DFT results

Q: What does hybrid DFT (HSE06) give for O interstitial in amorphous In-Ga-O (In:Ga = 3:1) (at a site where it rests at charge 0 as a peroxide ion, with O bonded to In at 2.13 Å, In at 2.32 Å, In at 2.38 Å, and O bonded to In at 2.14 Å, In at 2.15 Å, Fermi level at the conduction band minimum, against ½O2) (remark: a learned potential made the glass; not checked against measurements, and a related check on crystals missed; one site in one model; includes a lasting rearrangement of the glass)?
A: The formation energy (charge -2) is -0.51 eV.

Q: What does optB88-vdW//r2SCAN+rVV10 give for the reaction PhPO3H2 → C6H6O3P* + H* (by C-H scission; PhPO3H2 = phenylphosphonic acid) on clean Cu(111) (slab cell with a surface area of 0.88 nm²) (remark: not checked against measurements)?
A: The reaction energy (from the separated reactants to the adsorbed products) is 0.02 eV.

Task: estimate the r2SCAN+rVV10//rev-vdW-DF2 result for CH3C(CH)C(CH2)(CH3)O adsorbed on the Ru(0001) surface (remark: the same calculation in rev-vdW-DF2 missed its lab check).
Answer: formation energy (against CH4(g), H2O(g) and H2(g)) 4.58 eV

Q: What does ωB97M-V//ωB97X-D3(BJ) give for the gas-phase dissociative electron attachment e⁻ + SnCl2(NEt2) → SnCl2 + NEt2⁻ (remark: not checked against measurements)?
A: The thermochemical threshold energy at 0 K is 0.39 eV.

Q: What does scalar-relativistic CCSD(T) give for the Br–Ba pair (neutral atoms, isolated) (unrestricted formalism, lowest electronic state obtained) (remark: less sure, as one determinant describes the pair poorly; unlike r2SCAN's)?
A: The net number of unpaired spins (1.4 Å apart) is 1.

Q: What does LC-ωPBE-D3(BJ)/SMD//B3LYP-D4 give for the aqueous cleavage of the Si-H bond of SiH(GeH3)2-H (a cluster model of SiGe) by OH⁻ (3 further explicit waters, etchant at 1 mol/L, associative path) (remark: this method missed its lab check)?
A: The Gibbs energy of the reactant complex relative to the separated reactants (25 °C) is 32.2 kJ/mol, the Gibbs energy of the first transition state relative to the separated reactants (Si-O forms, 25 °C) is 60.6 kJ/mol, the Gibbs energy of the first intermediate relative to the separated reactants (adduct, 25 °C) is 39.4 kJ/mol, the Gibbs energy of the second transition state relative to the separated reactants (Si-H breaks, 25 °C) is 78.9 kJ/mol, the Gibbs energy of the second intermediate relative to the separated reactants (with the bond broken and a new group on the center, 25 °C) is 66.8 kJ/mol and the Gibbs energy of the product complex relative to the separated reactants (25 °C) is -52.2 kJ/mol.

Q: What does RPBE at r2SCAN's lattice give for Al on Si's site next to interstitial C in diamond cubic Si [Fd-3m] (charge 0, C2v symmetry, local vibrational mode: the 2nd highest of 3, shared by the defect's C and Al)?
A: The harmonic wavenumber (64-site cell, one k-point) is 726 cm-1.

Task: estimate the r2SCAN+rVV10//rev-vdW-DF2 result for SiH2(ads) → SiH(ads) + H(ads) on the Ir(211) surface (remark: not checked against measurements).
Answer: reaction energy (each species adsorbed separately) -2.03 eV

Task: estimate the HSE06 (relaxed in HSE06) + transition-state theory with r2SCAN prefactors result for a H2 molecule at an interstitial site in amorphous InGaZnO with an In:Ga:Zn ratio of 1:3:2 (mean over sites next to voids) (remark: a learned potential made the glass; not checked against measurements).
Answer: log10 of the lowest-barrier hop's rate per second (charge 0, H2 moves to another place, at 100 °C) -0.9, log10 of the lowest-barrier hop's rate per second (charge 0, H2 moves to another place, at 250 °C) 2.9 and log10 of the lowest-barrier hop's rate per second (charge 0, H2 moves to another place, at 400 °C) 5.0

Task: estimate the HSE06 at r2SCAN's lattice result for a vacancy–H defect pair (V(Ga)–H(i)) in GaInO4Zn [P2/m] (Ga and Zn ordered in rows, charge -2, Cs symmetry, local vibrational mode: the highest of 3, mainly a stretch of O-H).
Answer: harmonic wavenumber 3527 cm-1

Q: What does rev-vdW-DF2 give for AlH(N(CH3)3) adsorption on Al/Rh-terminated RhAl(110)?
A: The net Bader charge on the adsorbate is 1.25 e, the work function change on adsorption (one adsorbate per 1.01 nm²) is -2.35 eV and the highest harmonic wavenumber of the adsorbate is 3041 cm-1.

Task: estimate the rev-vdW-DF2 result for atomic Cl on the mixed Al/Ir-terminated IrAl(110) surface (remark: this method missed its lab check).
Answer: adsorption energy (negative if bound) -3.30 eV and formation energy (against HCl(g) and H2(g)) -1.03 eV

Q: What does PBE0-D3(BJ)/SMD//B3LYP-D4 with no outer waters give for the aqueous conversion of [Zr(C3H2O4)(OH)2(H2O)3] (distorted pentagonal bipyramidal, singlet, ligand bound by 2 carboxyl O) to [Zr(C3H3O4)(OH)3(H2O)2] (octahedral, singlet, ligand bound by 1 carboxyl O, protonated at carboxyl O) (balanced by liquid water; ligand, in any protonation state: malonate) (remark: not checked against measurements)?
A: The standard Gibbs energy change at 25 °C is 4.3 kJ/mol.

Q: What does DFT (r2SCAN) give for an O atom (bonded to 4 Zn; 3.74 Å from the defect) at an O vacancy holding two H (charge +2; as one H on metal and a hydroxyl; the missing O was bonded to 4 Zn; nearest metals Zn at 2.1 Å, Zn at 2.2 Å, Zn at 2.3 Å, Zn at 2.8 Å and Zn at 3.7 Å) in amorphous Ga-Zn-O with Ga:Zn = 1:5 (remark: such values missed their lab check; a learned potential made the glass)?
A: The quadrupole coupling C_Q of ¹⁷O is -3.26 MHz and the field-gradient asymmetry η is 0.60.

Task: estimate the r2SCAN+rVV10 on r2SCAN geometries result for an added Mo atom in a-In2O3 (Fermi level at the middle of the band gap) (remark: not checked against measurements; a learned potential made the glass; the cell was lower at charge +5, which isn't counted).
Answer: most stable charge state 6 e

Q: What does DFT (r2SCAN) give for Al-substituted Pbca HfO2 (antipolar orthorhombic), Al/(all cations) = 6.25%, compensating O vacancy site fraction = 1.56% (lattice-matched to the polar phase's (001) plane under -2% biaxial strain, own minimum-energy orientation, cation disorder from a single Hf30Al2O63 SQS) (remark: not checked against measurements)?
A: The shortest edge of the pseudocubic cell is 4.910 Å, the middle edge of the pseudocubic cell is 5.139 Å and the longest edge of the pseudocubic cell is 5.204 Å.